First-principles data

crystal	space group	system	theory	result
HfZrPtSe6	Cm	sheet, 1 layer	rVV10	energy of cleavage 0.4 J/m^2
Fe8Al3	R-3m	-	PBEsol+DMFT	maximum long-time d-shell magnetic moment in the paramagnetic phase 2.195 μB; largest instantaneous d-electron local moment 2.529 μB
La2Te5	P21/m	Se_Te (site 5 of 5), 1 in 20	MVS	average DOS within approximately ±0.4 eV of the Fermi level 0.212 states/eV per atom
ZrW2O8	Pmn21	Ta_Zr, 1 in 4	DFT (r2SCAN)	a 5.897 Å; b-axis lattice constant 7.278 Å; lattice parameter c 9.159 Å; average of the 6 shortest interatomic distances from the doping site 1.993 Å; relative change in volume per atom -1.333 %